With r2SCAN+rVV10, we obtain for a wurtzite Al0.67Sc0.33N(0001) capacitor with short-circuited Ir(111) electrodes (8 cation planes thick, ordered alloy with zigzag chains of the rarer cation, fcc Ir strained to fit the film, abrupt single-domain model, polarized from bottom to top, with one N vacancy in the outermost layer at the bottom interface, one per 55 Å², neutral cell, planes counted from the interface that the polarization points away from) (remark: not checked against measurements) an out-of-plane polar off-centering of cations relative to anions in cation plane 1 of 0.38 Å, an out-of-plane polar off-centering of cations relative to anions in cation plane 2 of 0.51 Å, an out-of-plane polar off-centering of cations relative to anions in cation plane 3 of 0.51 Å, an out-of-plane polar off-centering of cations relative to anions in cation plane 4 of 0.51 Å, an out-of-plane polar off-centering of cations relative to anions in cation plane 5 of 0.51 Å and an out-of-plane polar off-centering of cations relative to anions in cation plane 6 of 0.51 Å.
Calculations on a shorted capacitor of tetragonal (P4mm) PbTiO3 (001) between Ni-ended NiAl(001) electrodes (16 cation planes thick, ending in TiO2 below and PbO above, CsCl-type NiAl strained to fit the film, abrupt single-domain model, polarized away from the top interface, planes counted from the interface that the polarization points away from) with r2SCAN+rVV10 (remark: not checked against measurements) yield an out-of-plane polar off-centering of cations relative to anions in cation plane 1 of 0.37 Å, an out-of-plane polar off-centering of cations relative to anions in cation plane 2 of 0.16 Å, an out-of-plane polar off-centering of cations relative to anions in cation plane 3 of 0.30 Å, an out-of-plane polar off-centering of cations relative to anions in cation plane 4 of 0.21 Å, an out-of-plane polar off-centering of cations relative to anions in cation plane 5 of 0.28 Å and an out-of-plane polar off-centering of cations relative to anions in cation plane 6 of 0.22 Å.
Calculations on a hexagonal wurtzite Ga0.67Sc0.33N(0001) slab between the C-terminated (111) surfaces of two TiC electrodes shorted together (8 cation planes thick, ordered alloy with zigzag chains of the rarer cation, rock-salt TiC strained to fit the film, single domain, planes counted from the interface that the polarization points away from) with r2SCAN+rVV10 (remark: not checked against measurements; the electrode is strained by up to 6.3%; an electrode reconstructed; an interface reacted) yield an out-of-plane polar off-centering of cations relative to anions in cation plane 1 of 0.99 Å, an out-of-plane polar off-centering of cations relative to anions in cation plane 2 of 0.59 Å, an out-of-plane polar off-centering of cations relative to anions in cation plane 3 of 0.60 Å, an out-of-plane polar off-centering of cations relative to anions in cation plane 4 of 0.58 Å, an out-of-plane polar off-centering of cations relative to anions in cation plane 5 of 0.58 Å and an out-of-plane polar off-centering of cations relative to anions in cation plane 6 of 0.59 Å.
With r2SCAN+rVV10, we obtain for tetragonal (P4mm) BaTiO3(001) sandwiched between short-circuited Pt(001) electrodes (25 cation planes thick, ending in BaO, fcc Pt strained to fit the film, abrupt single-domain model, planes counted from the interface that the polarization points away from) (remark: not checked against measurements) an out-of-plane polar off-centering of cations relative to anions in cation plane 1 of 0.34 Å, an out-of-plane polar off-centering of cations relative to anions in cation plane 2 of 0.12 Å, an out-of-plane polar off-centering of cations relative to anions in cation plane 3 of 0.16 Å, an out-of-plane polar off-centering of cations relative to anions in cation plane 4 of 0.15 Å, an out-of-plane polar off-centering of cations relative to anions in cation plane 5 of 0.15 Å and an out-of-plane polar off-centering of cations relative to anions in cation plane 6 of 0.16 Å.
With r2SCAN+rVV10, we obtain for a wurtzite Al0.67Sc0.33N(0001) capacitor with short-circuited Pt(111) electrodes (8 cation planes thick, ordered alloy with zigzag chains of the rarer cation, fcc Pt strained to fit the film, abrupt single-domain model, polarized from bottom to top, with one N moved from the film's outermost layer into the electrode at the bottom interface, one per 55 Å², neutral cell, planes counted from the interface that the polarization points away from) (remark: not checked against measurements; an electrode reconstructed) an out-of-plane polar off-centering of cations relative to anions in cation plane 1 of 0.36 Å, an out-of-plane polar off-centering of cations relative to anions in cation plane 2 of 0.51 Å, an out-of-plane polar off-centering of cations relative to anions in cation plane 3 of 0.52 Å, an out-of-plane polar off-centering of cations relative to anions in cation plane 4 of 0.51 Å, an out-of-plane polar off-centering of cations relative to anions in cation plane 5 of 0.51 Å and an out-of-plane polar off-centering of cations relative to anions in cation plane 6 of 0.51 Å.
Calculations on tetragonal (P4mm) PbZr0.5Ti0.5O3(001) sandwiched between short-circuited Pd(001) electrodes (17 cation planes thick, ending in PbO, ordered alloy, fcc Pd strained to fit the film, single domain, planes counted from the interface that the polarization points away from) with r2SCAN+rVV10 (remark: not checked against measurements; an interface reacted) yield an out-of-plane polar off-centering of cations relative to anions in cation plane 1 of 0.85 Å, an out-of-plane polar off-centering of cations relative to anions in cation plane 2 of 0.38 Å, an out-of-plane polar off-centering of cations relative to anions in cation plane 3 of 0.49 Å, an out-of-plane polar off-centering of cations relative to anions in cation plane 4 of 0.36 Å, an out-of-plane polar off-centering of cations relative to anions in cation plane 5 of 0.50 Å and an out-of-plane polar off-centering of cations relative to anions in cation plane 6 of 0.37 Å.
With r2SCAN+rVV10, we obtain for a short-circuited capacitor of tetragonal P4mm PbTiO3(001) with O-terminated IrO2(110) electrodes (11 cation planes thick, ending in TiO2, rutile IrO2 strained to fit the film, abrupt single-domain model, planes counted from the interface that the polarization points away from) (remark: not checked against measurements; an electrode reconstructed) an out-of-plane polar off-centering of cations relative to anions in cation plane 1 of 0.36 Å, an out-of-plane polar off-centering of cations relative to anions in cation plane 2 of 0.51 Å, an out-of-plane polar off-centering of cations relative to anions in cation plane 3 of 0.30 Å, an out-of-plane polar off-centering of cations relative to anions in cation plane 4 of 0.38 Å, an out-of-plane polar off-centering of cations relative to anions in cation plane 5 of 0.29 Å and an out-of-plane polar off-centering of cations relative to anions in cation plane 6 of 0.38 Å.